Computed values

| Crystal | System | Functional | Remark | Result |
|---|---|---|---|---|
| non-crystalline Al50N50 | Co_{Al} | hybrid DFT (HSE06) | this method missed its lab check in oxides; a learned potential made the glass | standard deviation of the site distribution of vertical levels for the +1 to 0 transition, referenced to the valence band top 0.93 eV; standard deviation of the site distribution of vertical levels for the 0 to -1 transition, referenced to the valence band top 0.35 eV; standard deviation of the site distribution of vertical levels for the -1 to 0 transition, referenced to the valence band top 0.22 eV; standard deviation of the site distribution of vertical levels for the -2 to -1 transition, referenced to the valence band top 0.39 eV |
| non-crystalline La18.18Si18.18O63.64 | P_{Si} | hybrid DFT (HSE06) | this method missed its lab check; a learned potential made the glass; only 2 of 6 sites gave a value | standard deviation of the site distribution of vertical levels for the 0 to +1 transition, referenced to the valence band top 1.00 eV; standard deviation of the site distribution of vertical levels for the 0 to -1 transition, referenced to the valence band top 0.48 eV |
| amorphous GeO2 | Zn on Ge's site | hybrid DFT (HSE06) | this method missed its lab check; a learned potential made the glass | standard deviation of the site distribution of vertical levels for the -1 to -2 transition, referenced to the valence band top 0.35 eV; standard deviation of the site distribution of vertical levels for the -2 to -1 transition, referenced to the valence band top 0.41 eV |
| non-crystalline Ta28.57O71.43 | Zn_{i} | hybrid DFT (HSE06) | this method missed its lab check; a learned potential made the glass; only 3 of 6 sites gave a value | standard deviation of the site distribution of vertical levels for the +1 to +2 transition, referenced to the valence band top 0.38 eV |
| non-crystalline Hf12.5Al25O62.5 | Ca_{Hf} | hybrid DFT (HSE06) | this method missed its lab check; a learned potential made the glass; only 2 of 6 sites gave a value | standard deviation of the site distribution of vertical levels for the -2 to -1 transition, referenced to the valence band top 0.10 eV |
| amorphous Si3N4 | Hf on Si's site | hybrid DFT (HSE06) | this method missed its lab check in oxides; a learned potential made the glass; only 2 of 6 sites gave a value | standard deviation of the site distribution of vertical levels for the -1 to 0 transition, referenced to the valence band top 0.44 eV |
| non-crystalline Hf16.67Si16.67O66.67 | Te_{Hf} | hybrid DFT (HSE06) | this method missed its lab check; a learned potential made the glass | standard deviation of the site distribution of vertical levels for the +2 to +1 transition, referenced to the valence band top 0.53 eV; standard deviation of the site distribution of vertical levels for the +1 to 0 transition, referenced to the valence band top 0.34 eV; standard deviation of the site distribution of vertical levels for the -1 to 0 transition, referenced to the valence band top 0.77 eV |
| non-crystalline Si40N40O20 | W_{Si} | hybrid DFT (HSE06) | this method missed its lab check in oxides; a learned potential made the glass | standard deviation of the site distribution of vertical levels for the +2 to +1 transition, referenced to the valence band top 0.39 eV; standard deviation of the site distribution of vertical levels for the +1 to 0 transition, referenced to the valence band top 0.36 eV; standard deviation of the site distribution of vertical levels for the 0 to +1 transition, referenced to the valence band top 0.27 eV; standard deviation of the site distribution of vertical levels for the 0 to -1 transition, referenced to the valence band top 0.38 eV; standard deviation of the site distribution of vertical levels for the -1 to 0 transition, referenced to the valence band top 0.60 eV |